Computed values

V_O + N near the interface of a-HfO2 on a-InGa3Zn2O8 (0.7 Å into the amorphous InGa3Zn2O8 from interface 1) was studied in r²SCAN (remark: one site in one model; the glass itself may hold the carrier; includes a wider rearrangement of the stack; the same calculation in HSE06 missed its lab check), where its trap energy ET − EV for the +4/+3 transition, with respect to the a-InGa3Zn2O8 valence band equals 1.14 eV and its trap energy ET − EV for the +3/+2 transition, with respect to the a-InGa3Zn2O8 valence band equals 1.37 eV.
Within r2SCAN+rVV10, the band of the symmetric Si-B stretch of BH2 bonded to two Si (mixed with the motion of the slab's own bonds; one mode per cell) at the reacting site after the step B2H6(g) → BH3* + BH3(g) (at the two atoms of one dimer (bare Si and bare Si)) on otherwise H-covered Si(001)-2×1 (2.4 nm² cell) (remark: the product may have lower forms) is found to have a mean bond length ⟨r⟩ of the stretching bonds of 2.059 Å, a bond-parallel Cartesian force constant k∥ between the two bonded atoms of 7.5 eV/Å² and a contribution of the assigned motion to the band of 67 %.
a free-standing (-111) film of 5 cation layers cut from monoclinic (P21/c) Hf0.5Zr0.5O2 (Hf and Zr in alternate planes, with 3 HCl taken up on each face per 44 Å² cell) was studied in r2SCAN on r2SCAN+rVV10 geometries (remark: not checked against measurements; sensitive to the arrangement of H), where its magnitude of the vacuum-level step across the film equals 0.00 eV.
Within scalar-relativistic r2SCAN, the isolated neutral C–Sb diatomic system (lowest electronic state found, positive if the Sb end is positive) is found to have a dipole moment with the atoms 1.1 Å apart of 1.03 D, a dipole moment with the atoms 1.2 Å apart of 1.34 D, a dipole moment with the atoms 1.3 Å apart of 1.46 D, a dipole moment with the atoms 1.4 Å apart of 1.58 D, a dipole moment with the atoms 1.5 Å apart of 1.70 D and a dipole moment with the atoms 1.6 Å apart of 1.82 D.
An O atom (bonded to 1 In, 1 Ga and 1 Zn at 1.83 to 2.15 Å) in In-Ga-Zn oxide (amorphous, 5:1:3 metal atomic ratio) (defect-free, quenched sample 3) was studied in HSE06 on r2SCAN geometries (remark: such values missed their lab check; a learned potential made the glass), where its ¹⁷O quadrupole coupling C_Q (eQV_zz/h) equals 3.46 MHz.
ScNi2Ga (space group Fm-3m) ((001) top surface, current in that plane and perpendicular to [110], single crystal with fully diffuse surfaces) was studied in r2SCAN + a Boltzmann size-effect model (remark: not checked against measurements; its bulk resistivity comes from a calculation that missed its lab check), where its resistivity at 295 K for a film thickness of 5 nm equals 27.6 micro-ohm cm, its resistivity at 295 K for a film thickness of 10 nm equals 24.6 micro-ohm cm and its resistivity at 295 K for a film thickness of 20 nm equals 23.1 micro-ohm cm.
Within PBE0-D3(BJ), the gas-phase reaction Te(NEtMe)2 → TeH(NEtMe) + MeN=CHMe (remark: not checked against measurements) is found to have a single-step barrier height in enthalpy at 298 K of 179.4 kJ/mol and an entropy change from reactants to transition state at 298 K and 1 bar, one step of 4 J/(mol K).
A freestanding 0.67-nm-thick (110)-oriented thin film of cubic W (space group #229) (3 atomic layers, with 7 N atoms/nm² adsorbed in an ordered layer on the top face, 300 K, current along [1-1-1]) was studied in PBEsol on rescaled r2SCAN geometries (remark: not checked against measurements), where its G_ball/W (ΔEF = -0.2 eV) equals 8.31 G₀/nm, its G_ball/W (ΔEF = -0.1 eV) equals 8.56 G₀/nm, its G_ball/W (ΔEF = +0.1 eV) equals 7.20 G₀/nm and its G_ball/W (ΔEF = +0.2 eV) equals 7.10 G₀/nm.
Within transition-state theory on HSE06-D3(BJ)//r2SCAN+rVV10 with a ωB97M-V cluster correction, the reaction SiHCl3(g) → SiHCl2* + Cl* (dissociative adsorption; SiHCl2 goes to the Ge atom and Cl to the Si atom) at the two atoms of one dimer (bare Ge and bare Si) on otherwise H-covered Ge(001)-2×1 (2.56 nm² cell) (remark: r2SCAN+rVV10 missed its lab check on barriers) is found to have a log10 of the gas-surface reaction rate in s⁻¹ per free site at a reactant gas pressure of 1 Torr and 300 °C of 2.1, a log10 of the gas-surface reaction rate in s⁻¹ per free site at a reactant gas pressure of 1 Torr and 400 °C of 2.0, a log10 of the gas-surface reaction rate in s⁻¹ per free site at a reactant gas pressure of 1 Torr and 500 °C of 1.9, a log10(k/s⁻¹) from the adsorbed state at 300 °C of 8.4, a log10(k/s⁻¹) from the adsorbed state at 400 °C of 8.9 and a log10(k/s⁻¹) from the adsorbed state at 500 °C of 9.2.
Within HSE06 on r2SCAN geometries, an O atom (bonded to 3 In and 1 Zn at 1.95 to 2.25 Å) in In-Ga-Zn oxide (amorphous, 4:2:3 metal atomic ratio) (defect-free, quenched sample 2) (remark: such values missed their lab check; a learned potential made the glass) is found to have a ¹⁷O quadrupole coupling C_Q (eQV_zz/h) of 2.72 MHz.
the aqueous cleavage of the Si-N bond of Si(NHSiH3)(NH2)2-NH2 (a cluster model of silicon nitride) by water (helped by H3PO4) (3 further explicit waters, etchant at 1 mol/L, associative path) was studied in LC-ωPBE-D3(BJ)/SMD//B3LYP-D4 (remark: this method missed its lab check; in ωB97M-V/SMD it lies below a neighboring minimum, so is no barrier from that side), where its free energy at 25 °C of the second activated complex (2 hydrogen transfers) relative to the sum of the individual reactant free energies equals -32.4 kJ/mol.
Within PBE0-D3(BJ), the gas-phase reaction CoCp2 + NH3 → CoCp(NH2) + CpH (remark: not checked against measurements; a ground state's spin is unsure; the products need a change of spin; the barrier from the reactants' complex may be much higher) is found to have an enthalpy of activation, ΔH‡, at T = 298 K for a single step, with separated reactants as the zero of enthalpy of 125.0 kJ/mol and an activation entropy at 298 K and 1 bar for a single step, relative to separated reactants of -145 J/(mol K).